First-principles data

Q: What does VASP (PBEsol with hybrid band edges) give for a cubic solid solution of 30% AlN in GaN doped with magnesium to 10^16 cm⁻³ and grown at an anion share of 1 and a temperature of 920 °C?
A: The acceptor ionization energy is 0.222 eV.